First-principles data

Calculations on gaseous Mn(NH2)(CO)2 (name: amidodicarbonylmanganese) with ωB97M-V//ωB97X-D3(BJ) (remark: not checked against measurements; a ground state's spin is unsure) yield an adiabatic ionization energy of 6.40 eV.

With r2SCAN-D4//ωB97X-D3(BJ), we obtain for gaseous CdCl2 (name: cadmium dichloride) (remark: not checked against measurements; this method's vertical and adiabatic electronic energies are in an impossible order, so at least one is poor) an adiabatic ionization energy of 10.88 eV.

Calculations on gaseous Cr(CO)3(PF3) (name: tricarbonyl(trifluorophosphine)chromium) with ωB97M-V//ωB97X-D3(BJ) (remark: not checked against measurements; a ground state's spin is unsure) yield an adiabatic ionization energy of 6.30 eV.

With ωB97M-V//ωB97X-D3(BJ), we obtain for gaseous MoO2(iPr-amd) (name: (N,N'-diisopropylacetamidinato)dioxomolybdenum) (remark: not checked against measurements) an adiabatic ionization energy of 7.19 eV.

With ωB97M-V//ωB97X-D3(BJ), we obtain for gaseous BMe2(OMe2) (name: (dimethyl ether)dimethylboron) (remark: not checked against measurements) an adiabatic ionization energy of 4.05 eV.

With PBE0-D3(BJ)//ωB97X-D3(BJ), we obtain for gaseous SeH(NHtBu) (name: (tert-butylamido)hydridoselenium) (remark: not checked against measurements; the ion is at best metastable) an adiabatic ionization energy of 7.56 eV.